Q: What does HSE06 on r2SCAN geometries give for a Zn atom (bonded to 4 O at 1.89 to 2.21 Å) in a-GaZnO (Ga:Zn = 1:2) (sample 2, generated by quenching, no defect introduced) (remark: such values missed their lab check; a learned potential made the glass)?
A: The QCC C_Q for Zn-67 is 37.6 MHz.

Task: estimate the HSE06 on r2SCAN geometries result for a Zn atom (bonded to 4 O at 1.92 to 2.11 Å) (the higher in coupling of 2 such) in a-InZnO (In:Zn = 1:2) (sample 1, generated by quenching, no defect introduced) (remark: such values missed their lab check; a learned potential made the glass).
Answer: QCC C_Q for Zn-67 17.7 MHz

Q: What does r²SCAN give for a Zn atom (with a share of the trapped electrons; neighbours O at 1.96, 2.05 and 2.07 Å; nearest metal In at 2.67 Å; 2.99 Å from the defect) at interstitial H (charge -1; as a hydroxyl; nearest metals Ga at 2.4 Å, Zn at 2.6 Å, In at 2.9 Å, Zn at 3.0 Å and Zn at 3.0 Å) in amorphous In-Ga-Zn oxide (In:Ga:Zn = 1:3:2) (remark: such values missed their lab check; a learned potential made the glass; metals trap two of the electrons, and in HSE06 such forms are almost never as stable as charge +1; includes a lasting rearrangement of the glass)?
A: The QCC C_Q for Zn-67 is -17.2 MHz and the electric field gradient asymmetry parameter is 0.61.

Q: What does LAK on r2SCAN geometries give for a Zn atom (neighbours O at 1.89, 1.91, 1.94 and 2.01 Å; nearest metal Ga at 2.86 Å; 3.48 Å from the defect) at an O vacancy (charge +2; the missing O was bonded to 1 In and 3 Zn; nearest metals Zn at 1.8 Å, Zn at 2.7 Å, In at 3.1 Å, Zn at 3.5 Å and Ga at 3.6 Å) in amorphous multicomponent oxide with In, Ga and Zn cations in a mole ratio of 2:1:2 (remark: such values missed their lab check; a learned potential made the glass; includes a lasting rearrangement of the glass)?
A: The QCC C_Q for Zn-67 is 20.6 MHz and the electric field gradient asymmetry parameter is 0.27.

Task: estimate the r²SCAN result for a Zn atom (bonded to 4 O; 3.59 Å from the defect) at interstitial H (charge -1; as a hydroxyl; nearest metals In at 2.3 Å, Zn at 2.5 Å, In at 2.6 Å, Zn at 2.8 Å and In at 2.9 Å) in amorphous multicomponent oxide with In, Ga and Zn cations in a mole ratio of 4:2:3 (remark: such values missed their lab check; a learned potential made the glass; metals trap two of the electrons, and in HSE06 such forms are almost never as stable as charge +1; includes a lasting rearrangement of the glass).
Answer: QCC C_Q for Zn-67 17.5 MHz and electric field gradient asymmetry parameter 0.34

Task: estimate the r²SCAN result for a Zn atom (with a share of the trapped electrons; neighbours O at 1.89 and 1.94 Å; nearest metal Ga at 2.54 Å; 1.62 Å from the defect) at an O vacancy (charge 0; the missing O was bonded to 2 Ga and 1 Zn; nearest metals Zn at 1.6 Å, Ga at 1.8 Å, Ga at 1.8 Å, Zn at 3.2 Å and In at 3.4 Å) in amorphous InGaZnO4 (cooled at 270 K/ps) (remark: such values missed their lab check; a learned potential made the glass).
Answer: QCC C_Q for Zn-67 41.0 MHz and electric field gradient asymmetry parameter 0.32

Task: estimate the HSE06 on r2SCAN geometries result for a Zn atom (bonded to 4 O; 3.99 Å from the defect) at an O vacancy holding two H (charge +2; as one H on metal and a hydroxyl; the missing O was bonded to 2 In and 1 Zn; nearest metals In at 1.9 Å, Zn at 2.3 Å, In at 2.6 Å, Ga at 2.9 Å and Ga at 3.3 Å) in amorphous multicomponent oxide with In, Ga and Zn cations in a mole ratio of 3:2:1 (remark: such values missed their lab check; a learned potential made the glass).
Answer: QCC C_Q for Zn-67 26.5 MHz

Q: What does r²SCAN give for a Zn atom (bonded to 4 O at 1.94 to 1.99 Å) (the higher in coupling of 2 such) in amorphous In-Ga-Zn oxide (In:Ga:Zn = 1:1:4) (defect-free, quenched sample 3) (remark: such values missed their lab check; a learned potential made the glass)?
A: The QCC C_Q for Zn-67 is 15.5 MHz and the electric field gradient asymmetry parameter is 0.42.

Task: estimate the HSE06 on r2SCAN geometries result for a Zn atom (bonded to 4 O and 1 H; to 5 O without the defect; 1.86 Å from the defect) at an O vacancy holding one H (charge +1; as H on metal; the missing O was bonded to 2 Ga and 1 Zn; nearest metals Ga at 1.8 Å, Zn at 1.9 Å, Ga at 2.6 Å, Ga at 2.7 Å and Ga at 3.7 Å) in amorphous multicomponent oxide with In, Ga and Zn cations in a mole ratio of 2:1:1 (remark: such values missed their lab check; a learned potential made the glass).
Answer: QCC C_Q for Zn-67 -39.4 MHz

Q: What does LAK on r2SCAN geometries give for a Zn atom (bonded to 4 O; 2.50 Å from the defect) at interstitial H (charge -1; as a hydroxyl; nearest metals Zn at 2.3 Å, Zn at 2.3 Å, Zn at 2.5 Å, In at 2.6 Å and Ga at 2.7 Å) in amorphous multicomponent oxide with In, Ga and Zn cations in a mole ratio of 5:1:6 (remark: such values missed their lab check; a learned potential made the glass; it may ionize in a larger cell; metals trap two of the electrons, and in HSE06 such forms are almost never as stable as charge +1; includes a lasting rearrangement of the glass)?
A: The QCC C_Q for Zn-67 is -22.0 MHz.

Q: What does r²SCAN give for a Zn atom (bonded to 4 O at 1.99 to 2.03 Å) in a-InZnO (In:Zn = 1:3) (sample 4, generated by quenching, no defect introduced) (remark: such values missed their lab check; a learned potential made the glass)?
A: The QCC C_Q for Zn-67 is -10.8 MHz and the electric field gradient asymmetry parameter is 0.34.

Q: What does LAK on r2SCAN geometries give for a Zn atom (neighbours O at 1.92, 1.95 and 2.06 Å; H at 1.73 Å; nearest metal Zn at 2.83 Å; 1.73 Å from the defect) at an O vacancy holding one H (charge +1; as H on metal; the missing O was bonded to 3 In and 1 Zn; nearest metals Zn at 2.0 Å, In at 2.2 Å, In at 2.2 Å, In at 2.7 Å and Zn at 3.3 Å) in a-InZnO (In:Zn = 1:1) (remark: such values missed their lab check; a learned potential made the glass)?
A: The QCC C_Q for Zn-67 is 19.5 MHz and the electric field gradient asymmetry parameter is 0.74.